compound  space group  case  functional  surface energy [J m-2]
Sc5Si2S2  Cmce  (100) surface  DFT (r2SCAN)  0.6
Nb5Cu4Si4  I4/m  (321) surface  DFT (r2SCAN)  2.3